VCs₂Br₅ (I4mm, #107) by r2SCAN+U+rVV10 => electron mass (in the ab plane) 16 m_e
InAgY₆ (I4/mmm, #139) by DFT-r2SCAN (remark: metallic, and in good metals electrons carry most of the heat) => bulk over shear modulus 1.69, longitudinal sound speed 4.12 km/s, transverse sound speed 2.37 km/s, mean sound speed 2.63 km/s, Debye temperature 254 K, minimum lattice thermal conductivity 0.52 W/(m K)